With rev-vdW-DF2, we obtain for the reaction Ta(CH3OH)N* → TaN* + CH3OH* on N-terminated ε-TaN(10-11) a stretched Ta-O bond length in the TS geometry (bond breaking) of 3.25 angstrom, a magnitude of the TS imaginary frequency with the slab atoms held fixed of 114 cm-1, a q<sub>Bader</sub>(ads) at the TS of -0.51 e and a ZPE correction to E<sub>a</sub>,fwd of -0.04 eV.